wurtzite GaN (space group P63mc), Mn on Ga's site next to interstitial F, charge 0, spin 3/2, about Cs symmetry, nucleus: Mn with 1 F at 1.82 Å and 4 N at 1.92 to 2.02 Å, part of the defect and with the most spin by hybrid DFT (HSE06) (remark: transition-metal guests' couplings missed their lab check; the orbital term is left out, and may be large) -> smallest-magnitude principal value of the ⁵⁵Mn hyperfine tensor -49.9 MHz, intermediate-magnitude principal value of the ⁵⁵Mn hyperfine tensor -90.4 MHz, A(⁵⁵Mn) principal value of largest magnitude -130 MHz, contact hyperfine coupling of manganese-55 arising from core spin polarization -273 MHz
hexagonal La2O3 (space group P-3m1, #164), manganese dopant on a lanthanum site (Mn_La), charge 0, spin 2, about C1 symmetry, nucleus: Mn with 4 O at 1.89 to 1.93 Å, part of the defect and with the most spin by hybrid DFT (HSE06) (remark: transition-metal guests' couplings missed their lab check; the orbital term is left out, and may be large) -> smallest-magnitude principal value of the ⁵⁵Mn hyperfine tensor -22.0 MHz, intermediate-magnitude principal value of the ⁵⁵Mn hyperfine tensor -22.1 MHz, A(⁵⁵Mn) principal value of largest magnitude 50.2 MHz, contact hyperfine coupling of manganese-55 arising from core spin polarization -238 MHz